- low-density a-InGaZnO4 (ρ = 5.53 g/cm³), O atom (bonded to 1 In and 2 Ga at 1.83 to 2.22 Å), defect-free, quenched sample 3: r2SCAN (remark: such values missed their lab check; a learned potential made the glass) ¹⁷O quadrupole coupling C_Q (eQV_zz/h) 4.62 MHz, electric field gradient asymmetry parameter 0.36